Computed values

PBEsol predicts that Fe2NiW (P4/mmm) (+1.6% equibiaxial strain in (001), other strain components zero) has a mean distance to the nearest neighbour of 2.540 Å, a shortest distance from Fe to its first shell of neighbours of 2.540 Å and a longest distance from Fe to its first shell of neighbours of 2.593 Å. PBEsol predicts that Br2Cl4CsOsRb (I-4m2) has a density of states within about 0.2 eV of the Fermi level of 0.638 states/eV per atom, a spin polarisation near the Fermi level of -99.74 %, a shear modulus (Hill average) of 6.62 GPa, a Young's modulus (Hill average) of 16.89 GPa, an elastic constant C11 of 23.31 GPa and an elastic constant C12 of 6.42 GPa. PET-OMat-S (machine-learned potential) predicts that Pt7Rh (Fm-3m) has a formation energy of 0.0 eV/atom. r²SCAN gives NaSrHfNbO6 (F-43m) a formation energy of -3.3 eV/atom. GW (G₀W₀@PBEsol) gives O8TiZr3 (P-43m) (at p = 2.5 GPa) a calculated smallest direct gap of 5.427 eV. SCAN+rVV10 gives AgCl3K (C2/c) a volume of 26 Å³/atom. HSE06 gives Pt2Si6Ti (P-3m1) (in the unit cell of TiNi2Si6) a density of states within about 0.2 eV of the Fermi level of 0.298 states/eV per atom. LDA predicts that As2CsMg4Sb (P4/mmm) has a formation energy of -0.6 eV/atom. PBEsol predicts that Pd3Pt3Ru2 (C222) has a density of states within about 0.2 eV of the Fermi level of 1.341 states/eV per atom, a shear modulus (Hill average) of 114.7 GPa, a Young's modulus (Hill average) of 301.9 GPa, a Poisson's ratio (Hill average) of 0.316, a longitudinal speed of sound in a polycrystal of 5.163 km/s and a transverse speed of sound in a polycrystal of 2.677 km/s. LAK gives AlGaN2 (P3m1) (50% unlike-species pairs, P3m1 ordering) (remark: doubtful: it includes the strain energy of another functional's geometry) an energy relative to the P3m1 order with 25% unlike pairs of 0.709 meV/atom. r²SCAN predicts that PbRhS (P2_1/c) has a mean distance from the Pb site to its 4 nearest neighbours of 2.761 Å. HLE17 gives GaO6Y3 (Cmc2_1) a mean electron effective mass of 0.60 m_e. PBEsol0 predicts that Ba4PTe2Br (I4/mmm) has a calculated smallest direct gap of 2.255 eV. r2SCAN+SOC predicts that Y4SiPTeSe (P2/m) has a density of states within about 0.4 eV of the Fermi level of 0.262 states/eV per atom. HSE06 predicts that CuIr2Pt (P4/mmm) has a volume of 14 Å³/atom. HSE06 gives AlCdPt2 (P4/mmm) (remark: doubtful: it includes the strain energy of another functional's geometry) a formation energy of -0.9 eV/atom. PBEsol gives Ce2AsCl2I (P4mm) a lattice constant a of 4.345 Å, a lattice constant c of 7.892 Å, a density of 6.163 g/cm³, a mean distance to the nearest neighbour of 2.968 Å, a shortest distance from Cl to its first shell of neighbours of 2.912 Å and a longest distance from Cl to its first shell of neighbours of 3.072 Å. r²SCAN gives Mn6CO2 (P-31m) (at 10 GPa) a calculated band gap of 0.0 eV. revPBE0 gives CdMnSSe (Pmm2) (AFM stacking of FM (010) layers) a largest spin moment on one atom of 4.422 μB. r²SCAN predicts that MgO2Zn (Pmmn) has a density of 5.310 g/cm³, a mean distance to the nearest neighbour of 2.100 Å, a lattice constant a of 3.003 Å, a lattice constant b of 4.232 Å, a lattice constant c of 5.988 Å and a mean distance from the Zn site to its 6 nearest neighbours of 2.136 Å. PBEsol+DMFT gives Fe3In4 (C2/m) (at p = 12 GPa) a largest lasting moment of a d shell in the paramagnet of 1.309 μB, a largest instantaneous moment of a d shell of 2.087 μB and a mass enhancement of the quasiparticles of 3.089. WC predicts that N8Pb3Si3 (P-6) (biaxially strained by -0.8% in the (0001) plane) has a calculated band gap of 0.3 eV. rVV10 gives a 2D sheet of C3NH5Cl a mean electron effective mass of 5.85 m_e. PBEsol gives BeCu2SiS4 (Aem2) (remark: doubtful) a hole mass (harmonic mean over directions) of 0.988 m_e. r²SCAN gives CaF6MgRb2 (Fm-3m) a lowest optical phonon at the zone centre (negative if imaginary) of 86.17 cm⁻¹. r²SCAN predicts that AgCu4Ta (F-43m) has a density of 11.41 g/cm³, a mean distance to the nearest neighbour of 2.546 Å, a lattice constant a of 6.812 Å and a mean distance from the Ag site to its 16 nearest neighbours of 2.855 Å. HSE06 gives LaMnO6Sb (P312) (biaxially strained by -1% in the (0001) plane) a largest spin moment on one atom of 2.750 μB. TASK predicts that AgCu2PTe4 (Fmm2) has a calculated band gap of 0.2 eV. LDA (VWN) gives Cu2PbSn3 (Pn-3m) (remark: doubtful) a density of states within about 0.4 eV of the Fermi level of 0.541 states/eV per atom. PBEsol predicts that HgV (P2_1/m) has a lattice constant a of 2.889 Å, a lattice constant b of 2.854 Å, a lattice constant c of 8.352 Å, a density of 12.13 g/cm³, a mean distance to the nearest neighbour of 2.612 Å and a β of the conventional cell of 91.34 °. LDA predicts that AlFe5Ti6 (Immm) (at p = 12 GPa) has a density of states within about 0.4 eV of the Fermi level of 0.830 states/eV per atom. PET-OMat-S+D3(BJ) (machine-learned potential) gives Ag2Ba2S5U (C2/m) a formation energy of -1.4 eV/atom.